First-principles data

[PBEsol] polar Pca2₁ Hf0.75Zr0.25O2 containing Ga on 6.25% of cation sites together with compensating O-site vacancies on 1.56% of O sites, mechanically free, single SQS configuration Hf23Zr7Ga2O63, uniform polarization flip, spacer layers turn polar and polar layers turn into spacers (remark: not checked against measurements): end-point energy difference of the switching path (final minus initial) at fixed dopant arrangement = 20.2 meV per formula unit, P_s = ΔP/2 along the c axis = 46.5 μC cm⁻²
[r2SCAN] Pca2₁ HfO2 with Ba on 6.25% and Mo on 6.25% of the cation sites, zero stress, single Hf28Ba2Mo2O64 SQS, homogeneous polarization switching via Pbcm, O ions crossing the cation planes (remark: not checked against measurements): end-point energy difference of the switching path (final minus initial) at fixed dopant arrangement = 0.1 meV per formula unit, P_s = ΔP/2 along the c axis = 85.2 μC cm⁻²